r²SCAN on r²SCAN+rVV10 geometries gives a C atom (in a molecule with no bond to the surface; bonded to 3 H and C) of intact adsorbed MeCHO on a-SiO2 (4.1 OH/nm²) (0.69 nm⁻² coverage) (remark: one small patch, and a learned potential made the glass; the surface is metastable, as it has a lower form; at best metastable, as a reacted form is lower) a Q_Bader of C (ground state) of -0.02 e, a Bader charge on core-ionised C, counting the hole's positive charge of -1.18 e and a Bader electrons gained by the adsorbate upon core-hole creation (overestimates the charge transfer) of 0.07.